DFT results

compound; symmetry; functional; DOS(E_F) (with SOC) [per eV per atom]
Tl5Cd2Cl12; C2/m; r²SCAN+rVV10; 0.36
Ba2Pd3PtGa4; P-4m2; DFT-r2SCAN; 0.53